formula	system	method	E_surf of the energetically most favourable (201) termination [J/m2]
β-bismuth trioxide	face: (2 0 1)	r²SCAN	0.53